Simulation summary

Q: What does LDA on r2SCAN+rVV10 geometries give for an unsupported 6-cation-layer Hf0.5Zr0.5O2 (-111) slab cleaved from the monoclinic P21/c phase (Hf and Zr in alternate planes, bare, doped with 1 Ta for Hf and 1 N for O per 44 Å² cell, dopants in the second cation layer) (remark: not checked against measurements)?
A: The E_sol relative to monoclinic TaON (taken up) and monoclinic HfO2 (given off) is 0.324 eV per Ta and the doping-induced change in the vacuum level difference (dopant-side surface minus opposite surface) is 0.10 eV.